compound, symmetry, case, method, remark, result
gas-phase DI process [InF3]2 + e⁻ → InF3 + InF3⁺ + 2 e⁻, -, -, ωB97M-V//ωB97X-D3(BJ), not checked against measurements, thermochemical threshold energy at 0 K 15.02 eV
hcp Ru (11-22)[1-100] symmetric tilt grain boundary containing P, -, A = 0.95 nm² per solute, r2SCAN, only its sign was checked against measurements; the host has moments that may be an artifact, Rice-Wang change in the work of separation per solute atom (negative if embrittling) (solute left where the cleavage finds it) -2.24 eV; change in the work of separation per area (solute left where the cleavage finds it) -0.38 J/m²
gas-phase silylation SiH(N(CH3)2)3 + SiH4 → CH3N(CH3)Si(N(CH3)2)(SiH3)N(CH3)CH3 + H2, -, -, ωB97M-V//ωB97X-D3(BJ), not checked against measurements, reaction enthalpy at 298 K 24.9 kJ/mol; Gibbs energy of reaction at 100 °C and 1 bar 29.9 kJ/mol; Gibbs energy of reaction at 200 °C and 1 bar 30.9 kJ/mol; Gibbs energy of reaction at 300 °C and 1 bar 31.6 kJ/mol; Gibbs energy of reaction at 400 °C and 1 bar 32.0 kJ/mol
InGaZnO4, P2/m, "Zn on Ga's site next to Zn on Ga's site, Ga and Zn ordered in rows, charge +1, spin 3/2, about Cs symmetry, nucleus: O with 3 Zn at 2.00 to 2.01 Å, with the most spin", HSE06, -, principal ¹⁷O hyperfine value (smallest in size) 23.2 MHz; principal ¹⁷O hyperfine value (middle in size) 23.8 MHz; principal ¹⁷O hyperfine value (largest in size) -101 MHz; core-polarization part of the isotropic ¹⁷O hyperfine coupling 35.8 MHz
180° domain wall on (010) in polar orthorhombic (Pca21) HfO2, -, "locally Pbca wall with reversed tetragonal pattern and polar layers in register, biaxial strain -2% across the polar axis", r2SCAN+rVV10, not checked against measurements, wall energy -78.9 mJ/m²; barrier for the whole wall to move one step (with oxygen staying in its cation tetrahedron) 520.8 mJ/m²; field that removes the barrier for the whole wall to move at 0 K (with oxygen staying in its cation tetrahedron) 31 MV/cm; change in polarization across the wall (with oxygen staying in its cation tetrahedron) 120.4 μC/cm²; expansion across the wall -4 pm
α-cristobalite SiO2(101) surface with a coverage of 4.9 F/nm², -, "etch step (*O)3SiF + HF(g) → (*O)2SiF2 + *OH (HF breaking the Si-O back bond), 1.63 nm² surface cell", r2SCAN+rVV10, this method missed its lab check on barriers, activation barrier (from the adsorbed state) 1.17 eV; transition-state energy (relative to the separated reactants) 0.90 eV; reverse barrier 0.87 eV; overall barrier (largest rise from any state to a later one) 1.17 eV
Mo(OH)N* dissociation to MoON* and H* on the Mo/N termination of β-Mo2N(001), -, -, optB88-vdW//rev-vdW-DF2, this method puts whole depositions too far uphill, reaction energy (each species adsorbed separately) -0.23 eV
isolated neutral Mo–Ir diatomic system, -, "head-on approach along the lowest potential curve found, at the stated c.m. energy", scalar-relativistic PBE0, "not checked against measurements; lacks spin-orbit coupling, which matters here", distance of closest approach (at 1 eV) 1.716 Å; distance of closest approach (at 3 eV) 1.664 Å; distance of closest approach (at 10 eV) 1.548 Å; distance of closest approach (at 30 eV) 1.386 Å; distance of closest approach (at 100 eV) 1.167 Å
SiFCH3* → CH3* + SiF* on Si-terminated tetragonal MoSi2(112), -, -, harmonic transition-state theory on optB88-vdW//rev-vdW-DF2, the same calculation in rev-vdW-DF2 missed its lab check on barriers; the surface itself rearranges, "log10 of the backward rate constant in s⁻¹ (300 °C, per site at unit coverages) 1.4"
2×1 Si(001) surface (clean except at the reaction site), -, "band of the Ge-Si stretch of SiH bonded to Ge and two Si (mixed with the motion of the slab's own bonds; one mode per cell) at the reacting site after the step SiH2* → SiH* + H* (bridging neighbouring atoms of two dimers in one row (Si and Ge)), cell area 2.4 nm²", PBEsol, the product may have lower forms, mean length of the stretching bonds 2.422 Å
"amorphous MoO3 surface bearing 4.1 OH groups per square nanometer, a model of the native oxide on Mo metal", -, "reaction Hf(NMe2)4 → Hf(NMe2)3* + NMe2* (Hf(NMe2)4 = tetrakis(dimethylamido)hafnium) at a full inhibitor layer of acetic acid (bound by AcOH + OH* → C2H3O2* + H2O; 4.1 per nm²), 1.46 nm² supercell", r2SCAN+rVV10, "not checked against measurements; a lower path may exist; from a constrained structure, not a true saddle; includes a rearrangement of the surface; one patch of a glass that a learned potential made; other bonds change too; the reference layer relaxed to a lower form", activation barrier (from the adsorbed state) 0.54 eV
"AlN(10-10) with NH2 on every surface Al and H on every surface N, one per atom", -, "reaction N-H* + N-AlMeCl* → (N)2AlCl* + CH4 (later ligand exchange; following N-H* + AlMe2Cl → N-AlMeCl* + CH4; the grafted Al is bonded to one N and one NH2 of the surface), 0.93 nm² surface cell", HSE06-D3(BJ)//r2SCAN+rVV10, not checked against measurements; may be largely strain, "reaction energy (to the separated products) 0.70 eV; reaction energy (to the adsorbed products, before desorption) 0.51 eV; desorption energy of the gaseous product 0.19 eV"
gas-phase reaction Ta(iPr)F4 → TaHF4 + propene, -, -, PBE0-D3(BJ), not checked against measurements, reaction enthalpy at 298 K 137.0 kJ/mol; reaction entropy at 298 K and 1 bar 156 J/(mol K)
gas-phase reaction MoO2(tBu-amd)2 → MoO(tBu-amd)2 + O, -, "tBu-amd: N,N'-di-tert-butylacetamidinato", r2SCAN-D4//PBE0-D3(BJ), not checked against measurements; the functionals disagree widely, bond dissociation enthalpy at 298 K 555.0 kJ/mol
bare Mo(110), -, "reaction MoOCl4 → MoOCl3* + Cl* at a full inhibitor layer of (dimethylamino)trimethylsilane (bound by SiMe3(NMe2) → SiC5H14N* + ½ H2; 2.0 per nm²), less one molecule per cell,, 1.54 nm² cell, gas at 10 Pa", transition-state theory on r2SCAN+rVV10, not checked against measurements; an upper limit; with estimated vibrations, log10 of the reaction probability per collision (400 °C) 0.0
α-aluminum(III) oxide, R-3c, "vacant Al site adjacent to substitutional Ge on the Al site (Va_{Al}–Ge_{Al}), charge +1, spin 3/2, about C3 symmetry, nucleus: Al with 6 O at 1.82 to 2.00 Å, 1.93 Å from the atom with the most spin, mean of 3 alike", PBEsol on HSE06 geometries, a state with opposed spins is lower; the ground state is unsure, quadrupole coupling eQVzz/h of ²⁷Al 3.51 MHz; net spin on the atom (in its Voronoi cell) -0.003 electrons